First-principles data

Within HSE06 hybrid DFT, a (001)-oriented slab of At₄Ba₄Pb (thickness ≈ 11 Å, indices referred to the ordered cell) is found to have a valence band maximum below the vacuum level of 3.3 eV. As measured, InP (F-43m) has an ionisation energy of 5.65 eV ((100) face, cleaned and annealed surface, UV photoemission). Within r2SCAN meta-GGA, the (100) surface of InP in P42/mnm (10.8 Å film) is found to have a valence band maximum below the vacuum level of 5.5 eV. The (100) face of ferruccite (BF₄Na) (slab thickness = 3.4 Å) was studied in optB88-vdW, where its valence band maximum below the vacuum level equals 9.4 eV. Within DFT (PBEsol), α-Na₂O₄U(100) surface (slab thickness = 8.5 Å) is found to have a valence band maximum below the vacuum level of 5.7 eV.